the gas-phase dissociative ionization e⁻ + Zr(NEt2) → Zr + NEt2⁺ (rearranged) + 2 e⁻ by B2GP-PLYP-D3(BJ)//ωB97X-D3(BJ) (remark: not checked against measurements; a ground state's spin is unsure; an atom's spin-orbit lowering may be too small) -> Eth (thermochemical, 0 K) 8.57 eV
gas-phase dissociative electron attachment e⁻ + Zr(NHMe)(OMe)3 → Zr(OMe)3⁻ + NHMe by r²SCAN-D4//ωB97X-D3(BJ) (remark: not checked against measurements) -> Eth (thermochemical, 0 K) 3.46 eV
the gas-phase ion-pair formation e⁻ + HOCH2CH2OH → CH2CH2OH⁺ (rearranged) + OH⁻ + e⁻, parent molecule: ethylene glycol by B2GP-PLYP-D3(BJ)//ωB97X-D3(BJ) (remark: not checked against measurements) -> Eth (thermochemical, 0 K) 8.58 eV
gas-phase dissociative electron attachment e⁻ + MgMeCl → MgMe⁻ + Cl by B2GP-PLYP-D3(BJ)//ωB97X-D3(BJ) (remark: not checked against measurements) -> Eth (thermochemical, 0 K) 4.06 eV
the gas-phase dissociative electron attachment e⁻ + IrCl2 → IrCl + Cl⁻ by CCSD(T)//ωB97X-D3(BJ) (remark: not checked against measurements) -> Eth (thermochemical, 0 K) 0.44 eV
the gas-phase dissociative ionization e⁻ + SiMe3(iBu) → SiMe2(iBu)⁺ + CH3 + 2 e⁻ by PBE0-D3(BJ)//ωB97X-D3(BJ) (remark: not checked against measurements) -> Eth (thermochemical, 0 K) 9.70 eV
gas-phase dissociative electron attachment e⁻ + SnH2(OMe) → SnH2⁻ + OCH3 by CCSD(T)//ωB97X-D3(BJ) (remark: not checked against measurements) -> Eth (thermochemical, 0 K) 1.03 eV
ion-pair production in the gas phase (e + Mo(CO)4(PH3) → CO⁺ + Mo(CO)3(PH3)⁻ + e) by ωB97M-V//ωB97X-D3(BJ) (remark: not checked against measurements) -> Eth (thermochemical, 0 K) 14.69 eV
gas-phase ion-pair formation e⁻ + SbCl2(NMe2) → SbCl2⁻ + NMe2⁺ + e⁻ by r²SCAN-D4//ωB97X-D3(BJ) (remark: not checked against measurements; a ground state's spin is unsure; the ion is taken intact, though it has a lower isomer) -> Eth (thermochemical, 0 K) 9.05 eV
the gas-phase ion-pair formation e⁻ + Ir(OAc) → Ir⁺ + OAc⁻ + e⁻ by ωB97M-V//ωB97X-D3(BJ) (remark: not checked against measurements; a ground state's spin is unsure) -> Eth (thermochemical, 0 K) 8.90 eV
reaction SiH2ClI(g) + e⁻ → SiH2I⁺(g) + Cl⁻(g) + e⁻ by r²SCAN-D4//ωB97X-D3(BJ) (remark: not checked against measurements) -> Eth (thermochemical, 0 K) 8.69 eV
gas-phase dissociative ionization e⁻ + TeH(SiMe3) → TeH⁺ + SiMe3 + 2 e⁻ by B2GP-PLYP-D3(BJ)//ωB97X-D3(BJ) (remark: not checked against measurements) -> Eth (thermochemical, 0 K) 11.91 eV